Crystal, Symmetry, System, Method, Calculated band gap [eV]
ScZr2Bi, Cmcm, -, HSE06, 0.00
Ti2NbC (110), C2/m, 10.3 Å thick layer, HISS, 0.00
Sc3RhAl3Si2 (10-10), P-62m, 17.1 Å thick layer, vdW-DF3-opt2, 0.00
W2Mo13 (110), P-1, 8.4 Å thick layer, PBEsol, 0.00
K2PdS2, -, "(100)-oriented slab, thickness ≈ 9 Å, Na substituted for the outermost K", HSE06, 0.00
KHgSe, -, "(001) film, about 7 Å thick (on the ordered crystal's own axes)", PBEsol, 0.92
Mg7HgS2Te6, Pm, -, r2SCAN0, 2.86
WNi2Cu (110), P4/mmm, 7.5 Å thick layer, r2SCAN, 0.00
SnGe3Se3Te (010), Cm, 6.1 Å thick layer, r2SCAN, 1.01
MgCd2Te3 (010), Cc, 13.7 Å thick layer, HSE06, 2.40
LiAgMoO4, I-4, -, HSEsol, 4.33
SrO3, Aea2, "(100) surface, 14.7 Å film", HSE12, 4.81